Calculated properties

LDA gives ordered Sn₀.₇₅Ge₀.₂₅Se (Cm) a formation energy from the elements of -0.33 eV atom⁻¹.
GGA-PBEsol predicts that CuAuO₂ (R3̄m) (6 GPa) (remark: doubtful) has a volume per atom of 11.3 A^3/atom.